Simulation summary

Calculations on subsurface interstitial H under the stepped Ru(10-15) surface (the most weakly bound atom of an adsorbed layer of 9.9 H atoms/nm² (10 per cell), with the others left on the surface, most stable site 2.15 to 4.3 Å deep) with rev-vdW-DF2 yield a wavenumber ν̃ of the lowest of three localised hydrogen vibrations in a static lattice of 824 cm-1, a ν_mid(H) (middle of 3 modes, fixed host) of 880 cm-1 and a highest of the three vibrational frequencies of H (host atoms fixed) of 953 cm-1.